Computed values

## H-terminated Si(001)-(2×1) under +1.5% in-plane strain, reaction Si2H6(g) + H* → SiH3* + SiH4(g) (exchange with a surface group; the molecule's Si atom gives one of its own H atoms to the leaving group, and takes the surface's) at a surface Si atom, 2.44 nm² slab cell
transition-state theory on r2SCAN+rVV10 results
remark: not checked against measurements
log10 of the number of barrier crossings per second per free site from the gas at 1 Torr, 400 °C: -9.5
log10 of the number of barrier crossings per second per free site from the gas at 1 Torr, 600 °C: -6.7
log10 of the number of barrier crossings per second per free site from the gas at 1 Torr, 800 °C: -4.9
log10 of the number of barrier crossings per second per free site from the gas at 1 Torr, 1000 °C: -3.7
log10(k/s⁻¹) from the adsorbed state at 400 °C: -1.3
log10(k/s⁻¹) from the adsorbed state at 600 °C: 1.9